DFT results

crystal & system & theory & remark & shortest distance from the molecule's Hf to the surface's Ru [Å] & shortest distance from the molecule's N to the surface's Ru [Å] & elongation of the molecule's most stretched Hf-N bond on adsorption [%] & net Bader charge of the adsorbed molecule [e] \\
\hline
pristine Ru(0001) & tetrakis(ethylmethylamido)hafnium adsorbed, 1.01 nm² supercell & r2SCAN+rVV10 & crowded by its periodic images & 2.86 & 2.24 & 5 & 0.02 \\